{"compound": "Mg2Br3I", "space_group": "P3m1", "system": "-1.5% uniaxial strain along [11-20]", "method": "PBE+D3(BJ)", "wavenumber of the lowest-lying optical phonon at the Brillouin zone centre (negative if imaginary) [1/cm]": 22.22, "⟨ε_∞⟩": 3.717}
{"compound": "Pb2SbBr", "space_group": "P4/mmm", "method": "PET-MAD-S 1.6 (machine-learned potential)", "wavenumber of the lowest-lying optical phonon at the Brillouin zone centre (negative if imaginary) [1/cm]": -42.35}